First-principles data

Compound, Space group, Method, Bulk modulus [GPa]
Ca2TiNbO6, "P21/c, #14", r2SCAN, 182